Calculated properties

We ran HSE on the scandium nickel silicide Sc2Ni2Si [Immm, #71] and found that its average DOS within approximately ±0.2 eV of the Fermi level is 0.488 states/eV per atom. When the (110) surface of Sr2Au2Bi intermetallic [Cmmm, #65] (4.5 Å slab) is calculated with GGA-PBEsol, the average DOS within approximately ±0.2 eV of the Fermi level is 0.395 states/eV per atom. When the (100) surface of BaAgVTe3 [P21/m] (7.8 Å film) is calculated with WC, the average DOS within approximately ±0.2 eV of the Fermi level is 0.641 states/eV per atom, the spin polarization ratio near the Fermi energy is 97.15 % and the max. atomic spin moment m_s is 2.021 Bohr magnetons. When Ta2Au intermetallic [Fmmm, #69] is calculated with r²SCAN, the average DOS within approximately ±0.2 eV of the Fermi level is 0.571 states/eV per atom and the mean Fermi velocity ⟨v_F⟩ is 5.504 10⁵ m/s. When the (110) surface of Co5Pd [P4/mmm] (7.2 Å film) is calculated with GGA-PBEsol, the average DOS within approximately ±0.2 eV of the Fermi level is 1.234 states/eV per atom, the spin polarization ratio near the Fermi energy is -77.57 % and the max. atomic spin moment m_s is 1.903 Bohr magnetons. When Al3CuSc2YGe2 [Amm2, #38] is calculated with OFR2, the average DOS within approximately ±0.2 eV of the Fermi level is 0.472 states/eV per atom. When the calcium iridium germanide Ca3Ir2Ge4 [C2/m, #12] is calculated with HSE, the average DOS within approximately ±0.2 eV of the Fermi level is 0.349 states/eV per atom. When the (001) surface of SrLa4Se5 [I4/mmm] (15.1 Å film) is calculated with GGA-PBEsol, the average DOS within approximately ±0.2 eV of the Fermi level is 0.472 states/eV per atom. When Sc4AsTe4 [C2/m, #12] is calculated with TM, the average DOS within approximately ±0.2 eV of the Fermi level is 0.334 states/eV per atom. We ran r²SCAN on the (110) surface of VCo8 intermetallic [I4/mmm, #139] (20.9 Å slab) (remark: doubtful) and found that its average DOS within approximately ±0.2 eV of the Fermi level is 0.736 states/eV per atom, its spin polarization ratio near the Fermi energy is -54.35 % and its max. atomic spin moment m_s is 1.882 Bohr magnetons. When the (100) surface of ordered Hf0.5Ti0.5NiSi [Pmn2_1, #31] (3.7 Å slab) is calculated with r²SCAN, the average DOS within approximately ±0.2 eV of the Fermi level is 0.707 states/eV per atom. We ran GGA-PBEsol on the (110) surface of Ti3MoNi2 [P4/mmm] (6.6 Å film) and found that its average DOS within approximately ±0.2 eV of the Fermi level is 1.288 states/eV per atom. We ran r²SCAN+rVV10 on the (110) surface of VNi2Zn [P4/mmm] (3.6 Å film) and found that its average DOS within approximately ±0.2 eV of the Fermi level is 1.023 states/eV per atom. When the (100) surface of vanadium tantalum niobium carbide V2TaNb2C5 [C2/m, #12] (13.3 Å slab) is calculated with HSE, the average DOS within approximately ±0.2 eV of the Fermi level is 0.230 states/eV per atom. We ran PBEsol+D3(BJ) on the (111) surface of Sr [Im-3m] (5.4 Å film) and found that its average DOS within approximately ±0.2 eV of the Fermi level is 1.590 states/eV per atom. We ran HSE on the (010) surface of HfAu5 [Cmmm] (18.1 Å film) and found that its average DOS within approximately ±0.2 eV of the Fermi level is 0.365 states/eV per atom. When the (100) surface of Mg2Pd2In3 [C2/m] (9.1 Å film) is calculated with r²SCAN+SOC, the average DOS within approximately ±0.2 eV of the Fermi level is 0.367 states/eV per atom. We ran GGA-PBEsol on Hf2Rh2Au intermetallic [P4/mbm, #127] (remark: doubtful) and found that its average DOS within approximately ±0.2 eV of the Fermi level is 0.768 states/eV per atom. When the (10-10) surface of Sc2Fe3Cu [P63/mmc] (4.2 Å film) is calculated with HSE, the average DOS within approximately ±0.2 eV of the Fermi level is 0.320 states/eV per atom, the spin polarization ratio near the Fermi energy is -1.34 % and the max. atomic spin moment m_s is 3.044 Bohr magnetons. When the (100) surface of Mg5In2Ga intermetallic [I4/mmm, #139] (4.5 Å slab) is calculated with GGA-PBEsol, the average DOS within approximately ±0.2 eV of the Fermi level is 0.500 states/eV per atom. When the (010) surface of orthorhombic NiMnGe [Pnma, #62] (3.6 Å slab) is calculated with GGA-PBEsol (remark: doubtful: this method may have relaxed the cell to another structure than the given one), the average DOS within approximately ±0.2 eV of the Fermi level is 0.846 states/eV per atom and the spin polarization ratio near the Fermi energy is -31.89 %. We ran vdW-DF3-opt2 on the zirconium titanium niobium nitride Zr2TiNbN4 [P4mm, #99] and found that its average DOS within approximately ±0.2 eV of the Fermi level is 0.370 states/eV per atom. When the (10-10) surface of YbZnSn [P63mc] (4.0 Å film) is calculated with r²SCAN (remark: doubtful), the average DOS within approximately ±0.2 eV of the Fermi level is 2.370 states/eV per atom. We ran GGA-PBEsol on the zirconium titanium niobium nitride ZrTiNbN3 [I4mm, #107] and found that its average DOS within approximately ±0.2 eV of the Fermi level is 0.425 states/eV per atom, its shear modulus (VRH average) is 158.9 GPa, its Young's modulus (Voigt–Reuss–Hill average) is 402.1 GPa, its stiffness matrix element C11 is 493.4 GPa, its stiffness matrix element C12 is 275.2 GPa and its stiffness matrix element C13 is 116.5 GPa. We ran GGA-PBEsol on the (11-20) surface of ordered Ge0.5Si2.5C [P3m1, #156] (5.0 Å slab) and found that its average DOS within approximately ±0.2 eV of the Fermi level is 0.543 states/eV per atom. We ran GGA-PBEsol on the (10-10) surface of Ti10Sn7 intermetallic [P-31m, #162] (14.1 Å slab) and found that its average DOS within approximately ±0.2 eV of the Fermi level is 1.093 states/eV per atom. We ran GGA-PBEsol on the (001) surface of PdAg2 intermetallic [Pnma, #62] (4.5 Å slab) (remark: doubtful) and found that its average DOS within approximately ±0.2 eV of the Fermi level is 0.423 states/eV per atom. When the (100) surface of FePtPdNi intermetallic [I-4m2, #119] (7.6 Å slab) is calculated with BEEF-vdW, the average DOS within approximately ±0.2 eV of the Fermi level is 1.026 states/eV per atom, the spin polarization ratio near the Fermi energy is -61.45 % and the max. atomic spin moment m_s is 3.186 Bohr magnetons. We ran vdW-DF-cx on the (11-20) surface of hafnium zirconium nitride Hf2ZrN2 [R3m, #160] (6.4 Å slab) and found that its average DOS within approximately ±0.2 eV of the Fermi level is 0.782 states/eV per atom. We ran GGA-PBEsol on V8Co intermetallic [I4/mmm, #139] and found that its average DOS within approximately ±0.2 eV of the Fermi level is 1.118 states/eV per atom, its shear modulus (VRH average) is 55.05 GPa, its Young's modulus (Voigt–Reuss–Hill average) is 151.8 GPa, its stiffness matrix element C11 is 331.9 GPa, its stiffness matrix element C12 is 144.6 GPa and its stiffness matrix element C13 is 156.5 GPa. We ran MS1 on the (010) surface of Mo2Si3C5 [Imm2, #44] (7.6 Å slab) and found that its average DOS within approximately ±0.2 eV of the Fermi level is 0.282 states/eV per atom. We ran HSE12s on the (010) surface of scandium molybdenum nitride Sc5MoN6 [C2/m, #12] (9.3 Å slab) and found that its average DOS within approximately ±0.2 eV of the Fermi level is 0.387 states/eV per atom.